[hybrid DFT (HSE06)] Lu2TaNbO8 in P-1, 2 + 2 superlattice: avg. distance from Nb to its 4 NNs = 1.883 angstrom